PBEsol gives BiSbSe3 (010) (Cc) (7.5-Å-thick slab) a surface energy of 0.20 J/m².
PET-MAD-S 1.6 (machine-learned potential) gives PbCrO4 (001) (P21/c) (6.9-Å-thick slab) a surface energy of 0.27 J/m².
MACE-MPA-0 (machine-learned potential) gives ZrTiO4 (100) (Pmma) (7.8-Å-thick slab) a surface energy of 0.58 J/m².
CHGNet 0.3.0 (machine-learned potential) predicts that PtGe2 (100) (Pnnm) (5.8-Å-thick slab) has a surface energy of 0.86 J/m².
r²SCAN gives the (001) surface of epsilon-Ti2N (P42/mnm) (7.5 Å film) a surface energy of 2.92 J/m².
PBEsol gives Ru3Sb (111) (Pm-3m) (4.5-Å-thick slab) a surface energy of 1.39 J/m².
PBE gives WCu5 (10-10) (P6322) (3.9-Å-thick slab) (remark: doubtful: it includes the strain energy of another functional's geometry) a surface energy of 1.67 J/m².
optB88-vdW predicts that Hf4ZrN5 (010) (Immm) (9.0-Å-thick slab) (remark: doubtful: it includes the strain energy of another functional's geometry) has a surface energy of 1.90 J/m².
PET-OMAD-S+D3(BJ) (machine-learned potential) gives hexagonal ZnS (10-10) (9.8-Å-thick slab) a surface energy of 0.74 J/m².
PET-OMat-S (machine-learned potential) gives Ga2NP (11-20) (R3m) (7.1-Å-thick slab) a surface energy of 0.47 J/m².
PET-OMat-S (machine-learned potential) gives the (100) surface of BaSrSi4 (I-4m2) (9.0 Å film) a surface energy of 0.67 J/m².
PBE gives rutile VO2 (001) (4.2-Å-thick slab) (remark: doubtful: it includes the strain energy of another functional's geometry) a surface energy of 1.44 J/m².